DFT (r2SCAN) gives Cd₃Au₂ in P3̄m1, no. 164 a net spin moment of 0.00 μ_B/atom. r²SCAN+rVV10 predicts that magnesium bromide in R3̄m, no. 166 has a net spin moment of 0.00 μ_B/atom. hybrid DFT (HSE06) predicts that AlMg₃₀CuO₃₂ in P4/mmm, no. 123 has a net spin moment of 0.00 μ_B/atom. optB86b-vdW gives Pd₂Se₃ in Pmmn, no. 59 a net spin moment of 0.00 μ_B/atom. hybrid DFT (HSE06) predicts that CuSmS₂ in P3m1, no. 156 (remark: 4f moments left out) has a net spin moment of 0.00 μ_B/atom. hybrid DFT (HSE06) predicts that KAgP2O6 in P21/c has a net spin moment of 0.00 μ_B/atom. DFT (r2SCAN) gives Ga₂Ru in Fddd, no. 70 a net spin moment of 0.00 μ_B/atom. OFR2 predicts that CuPd₃ in I4/mmm, no. 139 has a net spin moment of 0.00 μ_B/atom. hybrid DFT (HSE06) predicts that CuLa₂RbSe₄ in Cmcm, no. 63 has a net spin moment of 0.00 μ_B/atom. DFT (r2SCAN) gives Al₂₀Gd₁₂O₄₇S in P1, no. 1 (remark: the magnetic order is undecided) a net spin moment of 0.17 μ_B/atom. r²SCAN+rVV10 gives In₂₄FeSi₁₁S₃₆ in P1, no. 1 (remark: the magnetic order is undecided) a net spin moment of 0.06 μ_B/atom. r²SCAN+rVV10 predicts that ScTaGe in P4/nmm has a net spin moment of 0.19 μ_B/atom. DFT-PBEsol gives Sn₆PdSr₂ in Cmce, no. 64 a net spin moment of 0.00 μ_B/atom. r²SCANh gives Ti₁₅FeS₃₂ in Cm, no. 8 (remark: the magnetic order is undecided) a net spin moment of 0.08 μ_B/atom. DFT-PBEsol predicts that Cu₄Nd₃Ge₄ in Immm, no. 71 (remark: 4f moments left out) has a net spin moment of 0.00 μ_B/atom. DFT (r2SCAN) predicts that scheelite-type potassium perruthenate has a net spin moment of 0.00 μ_B/atom. DFT (LDA) predicts that Ba₃Ge₅ in Cmcm, no. 63 has a net spin moment of 0.00 μ_B/atom. r²SCAN+rVV10 gives Cu2BeSiTe4 in I-4 a net spin moment of 0.00 μ_B/atom. r²SCAN+rVV10 predicts that In₂AsTe₃ in Immm, no. 71 has a net spin moment of 0.00 μ_B/atom. PBE0 predicts that Hf₇Sr₂O₁₆ in R3̄, no. 148 has a net spin moment of 0.00 μ_B/atom. DFT (r2SCAN) predicts that NaLiO in P4/nmm has a net spin moment of 0.00 μ_B/atom. DFT (r2SCAN) predicts that lautite (CuAsS) has a net spin moment of 0.00 μ_B/atom. r²SCAN+rVV10 gives PbGe₃Se₄ in Pmc2₁, no. 26 a net spin moment of 0.00 μ_B/atom. r²SCAN+rVV10 gives GdRb₃Br₆ in C2, no. 5 (remark: the magnetic order is undecided) a net spin moment of 0.70 μ_B/atom.